PBEsol run on Sn₃PbTe₄ (Cmmm, no. 65) finished: bulk modulus = 46 GPa